Simulation summary

Calculations on BiSeCl (Pnma) (at 3 GPa) with DFT (PBE) (remark: doubtful: the cell's symmetry or starting geometry may have kept it from a lower structure) yield a lowest ω_opt(Γ) (< 0 if imaginary) of 17.06 cm-1, an orientationally averaged electronic relative permittivity ε_r,∞ of 7.842 and an orientationally averaged refractive index in the long-wavelength limit of 2.800.
Calculations on cubic perovskite barium metagermanate (started as Pm-3m) with DFT (r2SCAN) yield an average volume per atom of 12.1 A^3/atom.
With DFT (PBEsol), we obtain for the platinum nickel sulfide PtNiS2 (Pmmm) (+1.5% biaxial strain in the (001) plane) an a-axis length of 3.299 angstrom, a length of lattice vector b of 3.542 angstrom, a cell length c of 5.829 angstrom, a density of 7.750 g cm⁻³, a mean nearest-neighbour distance of 2.209 angstrom and a min. Ni–1NN distance of 2.171 angstrom.
With DFT (r2SCAN), we obtain for Hf2Pt2S7Se (Cm) a density of 6.754 g cm⁻³, a mean nearest-neighbour distance of 2.438 angstrom, an a-axis length of 12.09 angstrom, a length of lattice vector b of 7.329 angstrom, a cell length c of 7.229 angstrom and a β (conventional cell) of 126.2 deg.